First-principles data

r2SCAN + spin-orbit coupling predicts that p-type carriers in triclinic Te2O3F2 (P-1, no. 2) has a thermoelectric power at 900 K and a carrier density of 1e+18 cm⁻³ of 789 μV/K, a thermoelectric power at 900 K and a carrier density of 1e+19 cm⁻³ of 591 μV/K, a thermoelectric power at 900 K and a carrier density of 1e+20 cm⁻³ of 393 μV/K and a thermoelectric power at 900 K and a carrier density of 1e+21 cm⁻³ of 193 μV/K.
HSE06 + spin-orbit coupling gives CB electrons in barytocalcite BaCaC2O6 a thermoelectric power at 900 K and a carrier density of 1e+18 cm⁻³ of -752 μV/K, a thermoelectric power at 900 K and a carrier density of 1e+19 cm⁻³ of -553 μV/K, a thermoelectric power at 900 K and a carrier density of 1e+20 cm⁻³ of -355 μV/K and a thermoelectric power at 900 K and a carrier density of 1e+21 cm⁻³ of -163 μV/K.
HSE06 hybrid DFT gives CB electrons in monoclinic Dy2O3 (C2/m, no. 12) a thermoelectric power at 900 K and a carrier density of 1e+18 cm⁻³ of -652 μV/K, a thermoelectric power at 900 K and a carrier density of 1e+19 cm⁻³ of -454 μV/K, a thermoelectric power at 900 K and a carrier density of 1e+20 cm⁻³ of -262 μV/K and a thermoelectric power at 900 K and a carrier density of 1e+21 cm⁻³ of -106 μV/K.
r2SCAN + spin-orbit coupling predicts that p-type carriers in orthorhombic CsPO3 (Pnma, no. 62) (remark: The holes are so heavy that they may hop rather than move in bands, which the calculation assumes) has a thermoelectric power at 900 K and a carrier density of 1e+18 cm⁻³ of 844 μV/K, a thermoelectric power at 900 K and a carrier density of 1e+19 cm⁻³ of 646 μV/K, a thermoelectric power at 900 K and a carrier density of 1e+20 cm⁻³ of 447 μV/K and a thermoelectric power at 900 K and a carrier density of 1e+21 cm⁻³ of 248 μV/K.
r2SCAN + spin-orbit coupling predicts that CB electrons in tetragonal SnCa4S5 (I4, no. 79) has a thermoelectric power at 900 K and a carrier density of 1e+18 cm⁻³ of -688 μV/K, a thermoelectric power at 900 K and a carrier density of 1e+19 cm⁻³ of -491 μV/K, a thermoelectric power at 900 K and a carrier density of 1e+20 cm⁻³ of -299 μV/K and a thermoelectric power at 900 K and a carrier density of 1e+21 cm⁻³ of -137 μV/K.
r2SCAN + spin-orbit coupling predicts that CB electrons in triclinic Ge4Se3S (P-1, no. 2) (remark: The undoped crystal's own electrons and holes change the coefficient by 10 μV/K or more up to 10¹⁸ per cm³ at 900 K, and the second set's often at heavier doping and lower temperature too. Those values hang on the gap, and on giving electrons and holes the same relaxation time. r2SCAN usually makes a gap too narrow. HSE06 gives these bands a gap of 1.43 eV) has a thermoelectric power at 900 K and a carrier density of 1e+18 cm⁻³ of -665 μV/K, a thermoelectric power at 900 K and a carrier density of 1e+19 cm⁻³ of -483 μV/K, a thermoelectric power at 900 K and a carrier density of 1e+20 cm⁻³ of -290 μV/K and a thermoelectric power at 900 K and a carrier density of 1e+21 cm⁻³ of -114 μV/K.
HSE06 + spin-orbit coupling gives CB electrons in monoclinic Sn5O6 (P21/c, no. 14) a thermoelectric power at 900 K and a carrier density of 1e+18 cm⁻³ of -650 μV/K, a thermoelectric power at 900 K and a carrier density of 1e+19 cm⁻³ of -452 μV/K, a thermoelectric power at 900 K and a carrier density of 1e+20 cm⁻³ of -258 μV/K and a thermoelectric power at 900 K and a carrier density of 1e+21 cm⁻³ of -94 μV/K.
r2SCAN + spin-orbit coupling gives CB electrons in triclinic Ti3MgLa2Sr2O12 (P1, no. 1) a thermoelectric power at 900 K and a carrier density of 1e+18 cm⁻³ of -660 μV/K, a thermoelectric power at 900 K and a carrier density of 1e+19 cm⁻³ of -462 μV/K, a thermoelectric power at 900 K and a carrier density of 1e+20 cm⁻³ of -264 μV/K and a thermoelectric power at 900 K and a carrier density of 1e+21 cm⁻³ of -80 μV/K.
r2SCAN + spin-orbit coupling predicts that p-type carriers in rhombohedral RhAlF6 (R-3, no. 148) (remark: The holes are so heavy that they may hop rather than move in bands, which the calculation assumes) has a thermoelectric power at 900 K and a carrier density of 1e+18 cm⁻³ of 894 μV/K, a thermoelectric power at 900 K and a carrier density of 1e+19 cm⁻³ of 696 μV/K, a thermoelectric power at 900 K and a carrier density of 1e+20 cm⁻³ of 497 μV/K and a thermoelectric power at 900 K and a carrier density of 1e+21 cm⁻³ of 298 μV/K.
r2SCAN + spin-orbit coupling gives p-type carriers in orthorhombic InBiBa4O8 (Cmmm, no. 65) a thermoelectric power at 900 K and a carrier density of 1e+18 cm⁻³ of 800 μV/K, a thermoelectric power at 900 K and a carrier density of 1e+19 cm⁻³ of 602 μV/K, a thermoelectric power at 900 K and a carrier density of 1e+20 cm⁻³ of 404 μV/K and a thermoelectric power at 900 K and a carrier density of 1e+21 cm⁻³ of 212 μV/K.
r2SCAN + spin-orbit coupling predicts that electrons in Rb3SiF7 (P4/mbm) has a thermoelectric power at 900 K and a carrier density of 1e+18 cm⁻³ of -546 μV/K, a thermoelectric power at 900 K and a carrier density of 1e+19 cm⁻³ of -349 μV/K and a thermoelectric power at 900 K and a carrier density of 1e+20 cm⁻³ of -166 μV/K.
r2SCAN+U + spin-orbit coupling gives p-type carriers in trigonal NiSrTeO6 (P312, no. 149) (remark: The holes are so heavy that they may hop rather than move in bands, which the calculation assumes) a thermoelectric power at 900 K and a carrier density of 1e+18 cm⁻³ of 864 μV/K, a thermoelectric power at 900 K and a carrier density of 1e+19 cm⁻³ of 666 μV/K, a thermoelectric power at 900 K and a carrier density of 1e+20 cm⁻³ of 468 μV/K and a thermoelectric power at 900 K and a carrier density of 1e+21 cm⁻³ of 271 μV/K.
HSE06 + spin-orbit coupling gives p-type carriers in monoclinic Sr2P2S6 (P21/c, no. 14) a thermoelectric power at 900 K and a carrier density of 1e+18 cm⁻³ of 770 μV/K, a thermoelectric power at 900 K and a carrier density of 1e+19 cm⁻³ of 572 μV/K, a thermoelectric power at 900 K and a carrier density of 1e+20 cm⁻³ of 373 μV/K and a thermoelectric power at 900 K and a carrier density of 1e+21 cm⁻³ of 176 μV/K.
HSE06 + spin-orbit coupling gives CB electrons in tetragonal K3SeO4F (I4/mcm, no. 140) a thermoelectric power at 900 K and a carrier density of 1e+18 cm⁻³ of -572 μV/K, a thermoelectric power at 900 K and a carrier density of 1e+19 cm⁻³ of -374 μV/K, a thermoelectric power at 900 K and a carrier density of 1e+20 cm⁻³ of -188 μV/K and a thermoelectric power at 900 K and a carrier density of 1e+21 cm⁻³ of -53 μV/K.
r2SCAN + spin-orbit coupling gives p-type carriers in orthorhombic AgLaSrSeS2 (Cmcm, no. 63) a thermoelectric power at 900 K and a carrier density of 1e+18 cm⁻³ of 739 μV/K, a thermoelectric power at 900 K and a carrier density of 1e+19 cm⁻³ of 541 μV/K, a thermoelectric power at 900 K and a carrier density of 1e+20 cm⁻³ of 345 μV/K and a thermoelectric power at 900 K and a carrier density of 1e+21 cm⁻³ of 161 μV/K.
r2SCAN + spin-orbit coupling predicts that p-type carriers in orthorhombic AlGaZnO4 (Imma, no. 74) has a thermoelectric power at 900 K and a carrier density of 1e+18 cm⁻³ of 902 μV/K, a thermoelectric power at 900 K and a carrier density of 1e+19 cm⁻³ of 704 μV/K, a thermoelectric power at 900 K and a carrier density of 1e+20 cm⁻³ of 505 μV/K and a thermoelectric power at 900 K and a carrier density of 1e+21 cm⁻³ of 308 μV/K.